First-principles data

Formula; Space group; System; Theory; CBM depth below vacuum [eV]
Te2As2Se; R-3m; ultrathin sheet, 3 layers; LAK; 3.90